Computed values

Task: estimate the DFT (r2SCAN) result for Mg₂HfZr₉ (P4/mmm).
Answer: bulk elastic modulus 85 GPa